First-principles data

YTaRu4SnGe [P4/mmm] was studied in r2SCAN, where its bulk modulus B0 equals 203 GPa.